DFT results

compound	symmetry	case	theory	remark	result
Li on Ti's site in amorphous TiN	-	mean over sites	RPBE on r²SCAN geometries	not checked against measurements; a learned potential made the glass; sites were chosen for an easy hop of the host's atom	binding energy to a neighboring Ti vacancy (positive = attractive) -0.05 eV
the hcp Ti(0001) / hcp Ru(0001) junction	-	the lowest in energy of 3 small samples, listed from the bottom up, matched at 13:16 surface cells, strained by up to 1.1%, each crystal's close-packed rows turned from the last one's by 14°, with about 25% of the atoms exchanged at random between the two interfacial planes	PBEsol	the same calculation in r2SCAN missed its lab check; the mixing is imposed, and needn't be stable	adhesion energy of Ru on Ti, including the unmixing energy 5.77 J m-2
the reaction HCl* → Cl* + H* on Mo(110) precovered with 5.3 C per nm²	-	1.12 nm² cell	harmonic transition-state theory on r²SCAN+rVV10//rev-vdW-DF2	the same calculation in rev-vdW-DF2 missed its lab check on clean surfaces' barriers; the surface itself rearranges; the layer rearranges into a lower form than its reference; the layer has a lower arrangement that the search missed; the saddle is mainly another motion than the bond's breaking	log10 kb (s⁻¹ per site, unit coverages) at 300 °C -9.6
glassy InGaZnO4	-	O atom (bonded to 2 In, 1 Ga and 1 Zn; 3.17 Å from the defect) at an O vacancy holding one H (charge -1; as H on metal; the missing O was bonded to 2 In and 1 Zn; nearest metals In at 2.0 Å, In at 2.1 Å, Zn at 2.4 Å, Ga at 2.8 Å and Ga at 2.9 Å)	HSE06 on r²SCAN geometries	such values missed their lab check; a learned potential made the glass; metals trap two of the electrons, and in HSE06 such forms are almost never as stable as charge +1	oxygen-17 quadrupolar coupling C_Q -2.80 MHz
clean TiN(100) surface	-	MoOCl4 adsorbed on a full inhibitor layer of butanethiol (bound by BuSH → C4H9S* + ½ H2; 5.6 per nm²), in-plane cell area 1.78 nm²	r²SCAN+rVV10	not checked against measurements; its electronic state is in doubt; the adsorbed precursor is ionized, so this holds only at about one per cell; the reference layer relaxed to a lower form	non-dissociative adsorption energy (negative if bound) -1.19 eV
silicon	-	substitutional N atom, ground-state configuration in each charge state	r²SCAN	-	diagonal component of the isotropic elastic dipole tensor, P11 = P22 = P33 (charge state +1, EF at VBM, positive for lattice expansion) -15.4 eV
Ni2Zn3Si	Fd-3m	r2SCAN structure	HSE06	-	average Fermi velocity 7.93 ×10⁵ m/s
(101) surface of α-cristobalite SiO2 with a single-silanol density of 4.9 nm⁻²	-	etch step (*NH)(*O)2SiF + HF(g) + H2O(g) → (*NH)(*O)SiF2 + *OH + H2O(g) (HF breaking the Si-O back bond, with H2O as the proton's relay; NH in place of one of the site's O neighbours), A_cell = 1.63 nm²	RPBE//r²SCAN+rVV10	r2SCAN+rVV10 missed its lab check on barriers	activation energy from the adsorbed state 1.44 eV; transition-state energy relative to the separated reactants 0.73 eV; E(TS) − E(adsorbed products) 0.60 eV
gas-phase dissociation AsHMe → AsMe + H	-	-	ωB97M-V//ωB97X-D3(BJ)	not checked against measurements	BDE at 0 K 2.89 eV
Si-terminated ZrSi2(021) surface with one Si atom at 0.4 Å depth replaced by Ru	-	axes c < a < b, Ru relaxes off the site	r²SCAN+rVV10 on rescaled rev-vdW-DF2 geometries	the same calculation in rev-vdW-DF2 missed its lab check on pure metals	ΔE_sub (Ru from Ru(s), Si to Si(s)) -0.50 eV; segregation energy ΔE_seg referenced to a like site 5.3 Å beneath the surface (negative values favour this site) -1.46 eV
magnesium oxide	-	Mg-vacancy-assisted migration of Mg-site Ga, path: the lowest for long-range travel, charge -1	PBEsol	not checked against measurements	barrier height for migration 1.98 eV
substitutional nitrogen (N_O) with additional fluorine near the a-Al2O3/a-InGaZnO4 heterointerface	-	2.5 Å into the a-InGaZnO4 from interface 1	HSE06	one site in one model; a metastable level; the glass itself may hold the carrier; includes a wider rearrangement of the stack; an unsure charge correction; this method missed its lab check	(0/-1) charge transition level above the a-InGaZnO4 VBM 1.79 eV
gas-phase reaction YF → Y + F	-	-	a collision-limit estimate on ωB97M(2)//PBE0-D3(BJ)	not checked against measurements	upper limit of log10 k∞ (k∞ in s⁻¹) at 200 °C -59.0; upper limit of log10 k∞ (k∞ in s⁻¹) at 300 °C -46.0; upper limit of log10 k∞ (k∞ in s⁻¹) at 400 °C -36.8
body-centered cubic tantalum	-	single vacancy, at the global minimum of its migration energy profile	RPBE	the same calculation in PBEsol missed its lab check	trace of the relaxation volume tensor -8.1 Å³
acetylacetone (enol) adsorbed on bare monoclinic HfO2(-111)	-	coverage 0.76 per nm², intact	r²SCAN+rVV10	at best metastable, as a reacted form is lower in r2SCAN+rVV10	electronic adsorption energy ΔE_ads, exothermic negative -2.18 eV
gaseous Fe(CO)4(thf)	-	thf: tetrahydrofuran	ωB97M-V//PBE0-D3(BJ)	-	ground-state spin multiplicity (2S+1) 1